Simulation summary

ScAlCO [R-3m], temperature: 300, carriers: holes, doping: 19 by r2SCAN => mobility of holes at 300 K by AMSET along the second-best axis 184 cm²/(V s), share of polar phonons in the pure crystal's scattering of holes at 300 K 73 %, rate at which polar phonons scatter holes in the pure crystal at 300 K 18.4 per ps, mobility with 10¹⁹ holes per cm³ at 300 K by AMSET 90 cm²/(V s), conductivity with 10¹⁹ holes per cm³ at 300 K by AMSET 144 S/cm, peak power factor with holes at 300 K by AMSET along the best axis 31.0 μW/(cm K²)